First-principles data

Compound & Symmetry & System & Functional & Electronic density of states near the Fermi level (within about 0.2 eV) [states/eV per atom] & Average Fermi velocity [10⁵ m/s] \\
\hline
AuBiS2 & P3m1 & on the lattice of AuInS2 & PBE+D3(BJ) & 0.263 & 4.718 \\